## Ga₅In₃P₂As₆ [P1, no. 1], V_P⁰ (site 2 of 2), pure-element reservoirs, 32-atom supercell
LDA results
remark: doubtful: it includes the strain energy of another functional's geometry
formation energy: 2.72 eV

## GaSn₂CuO₄ [C2/m, no. 12], Cu_Sn⁰, pure-element reservoirs, 32-atom supercell
GGA-PBEsol results
formation energy: 2.08 eV

## SrAgCuGe2 [I-4m2], neutral Sr vacancy, 25-atom cell, from the pure elements
optB88-vdW results
remark: doubtful: it includes the strain energy of another functional's geometry
formation energy: 3.59 eV

## AuCo₂Hf₅ [I4/mcm, no. 140], Hf_Co⁰, pure-element reservoirs, 32-atom supercell
r²SCAN results
formation energy: 2.16 eV

## Sn₅La₈P [I4̄, no. 82], V_La⁰ (9-fold site), pure-element reservoirs, 28-atom supercell
r²SCAN results
formation energy: 2.46 eV

## Co₇Zr₄Ge₃Si₃ [R3m, no. 160], V_Co⁰ (6-fold site), pure-element reservoirs, 34-atom supercell
r²SCAN results
formation energy: 2.45 eV

## SrCo4O8 [R-3m], neutral Co vacancy (site 2 of 2), 26-atom cell, from the pure elements
AM05 results
remark: doubtful: it includes the strain energy of another functional's geometry
formation energy: 4.88 eV

## Sc4Cu2ZnAl [R-3m], neutral Cu vacancy, 32-atom cell, from the pure elements
HSE results
remark: doubtful: it includes the strain energy of another functional's geometry
formation energy: 1.47 eV

## RhCa₃Sr [P1̄, no. 2], V_Ca⁰ (10-fold site), pure-element reservoirs, 30-atom supercell
r²SCAN+SOC results
remark: doubtful: it includes the strain energy of another functional's geometry
formation energy: 1.63 eV

## YSc6InN8 [P4/mmm], neutral Sc vacancy (site 2 of 3), 32-atom cell, from the pure elements
r²SCAN results
formation energy: 10.02 eV

## Pt₂Ta₂ZrSe₁₀ [P3̄m1, no. 164], V_Pt⁰, pure-element reservoirs, 45-atom supercell
r²SCAN results
remark: doubtful: it includes the strain energy of another functional's geometry
formation energy: 3.45 eV

## ZnKB₃O₆ [P1̄, no. 2], V_O⁰ (site 6 of 6), pure-element reservoirs, 44-atom supercell
GGA-PBEsol results
formation energy: 5.99 eV